First-principles data

PBEsol run on Cs3H2Br (P-3m1), neutral H interstitial, 24-atom cell finished: net spin moment of the cell = 1 μB, largest spin moment on one atom = 0.033 μB
PBEsol run on Fe2AgS3 (P21/c), (001) surface, 10.6 Å film (remark: doubtful) finished: magnetic moment = 0.01 μB per atom
r²SCAN+SOC run on MgMnP (P4/nmm) finished: density of states within about 0.2 eV of the Fermi level = 0.328 states/eV per atom, largest spin moment on one atom = 2.494 μB, largest orbital moment on one atom, in size = 0.006 μB
HSE06 run on MgPt2Ni(100) surface (I4/mmm), 5.9-Å-thick slab finished: calculated band gap = 0.00 eV
rVV10 run on VTe2 (vanadium ditelluride) (P-3m1), zirconium replacing vanadium (Zr_{V}), 1-in-9 replacement finished: density of states within about 0.4 eV of the Fermi level = 0.750 states/eV per atom, spin polarisation near the Fermi level = 58.34 %, net spin moment of the cell = 9.847 μB, largest spin moment on one atom = 1.427 μB
GW (G0W0@HSE06) run on HfPtS2Se2 (P-3m1) finished: calculated widest gap near the Fermi level = 1.158 eV, calculated gap between filled and empty levels = 1.158 eV
r2SCAN run on VAl12(001) surface (Im-3), 7.5-Å-thick slab (remark: doubtful) finished: density of states within about 0.2 eV of the Fermi level = 0.349 states/eV per atom
PBEsol run on SrZnO2 (strontium zinc oxide) (Pnma), (010) facet, 8.3-Å-thick slab finished: ionization energy = 4.24 eV